We ran r2SCAN on r2SCAN+rVV10 geometries on a Si atom (in ClH2Si; bonded to 2 H and Cl, and to C of the surface) of reacted SiH2Cl2 (split into ClH2Si (on C and Si) and Cl (on Si)) on unterminated 4H-SiC(11-20) surface (coverage 0.93 per nm²) (remark: other products may be lower) and found that its Bader charge of Si (ground state) is 2.67 e, its Bader charge of Si (with the core hole, counting its charge) is 1.68 e and its adsorbate's gain of Bader electrons with the core hole (which overstates the charge transfer) is 0.83.